DFT results

r2SCAN+rVV10 predicts that an unsupported (011) nanosheet comprising 4 cationic layers of orthorhombic Pca21-Hf$_{0.5}$Zr$_{0.5}$O$_{2}$ (polar axis c, Hf and Zr in alternate planes, with 1 × (OH⁻ added on the positive face and H⁺ added on the negative face) per 37 Å² cell) (remark: not checked against measurements; sensitive to the arrangement of H) has a vacuum level difference between the polar faces (positive minus negative) of 1.13 eV and a change in ionization potential relative to the bare film (from the bulk VBM, averaged over both surfaces) of 0.20 eV.
HSE06 on r2SCAN+rVV10 geometries gives an unsupported (001) nanosheet comprising 6 cationic layers of orthorhombic Pca21-ZrO$_{2}$ (polar axis c, with 3 H2O taken up on each face per 27 Å² cell, faces named by its polarization as cut) (remark: not checked against measurements; the film left that phase as it relaxed, and what it became depends on the search; some molecules are loosely bound and turn easily; sensitive to the arrangement of H) a vacuum level difference between the polar faces (positive minus negative) of 0.85 eV.